GaN in P63mc, interstitial Be at the threading screw (c-type) dislocation, Burgers vector [0001], line along [0001], lowest core structure found, one defect per 10.4 Å of line by DFT-r2SCAN → d_min(Be–X) in bulk, X = any neighboring atom, charge state +2 1.67 Å, Lowdin charge of Be, bulk defect in charge state +2 1.62 e